Simulation summary

compound, space group, system, experiment, method, theoretical energy band gap [eV]
C6CrO6, Pnma, -, -, r²SCAN, 3.87
β-Ga2O3, C2/m, r2SCAN-optimized structure, "band gap = 4.8 eV (β, 298 K)", r2SCAN0, 5.36